Calculated properties

HSE06 on r²SCAN+rVV10 geometries gives t-phase ZrO2 (P42/nmc) doped with 6.25% Nb (cation-site basis) and 3.12% N (anion-site basis) (0 GPa, Zr30Nb2O62N2 quasirandom supercell, single configuration) (remark: not checked against measurements) a highest filled level relative to the polar Pca21 phase's (aligned at the anions) of -0.08 eV and a lowest empty level relative to the polar Pca21 phase's (aligned at the anions) of 0.17 eV.
HSE06 on r²SCAN+rVV10 geometries predicts that Hf0.5Zr0.5O2:Sc,H (antipolar Pbca, Sc = 3.12% of cations, H = 1.56% of anions) (0 GPa, Zr16Hf15ScO63H quasirandom supercell, single configuration) (remark: not checked against measurements) has a highest filled level relative to the polar Pca21 phase's (aligned at the anions) of -0.08 eV and a lowest empty level relative to the polar Pca21 phase's (aligned at the anions) of -0.17 eV.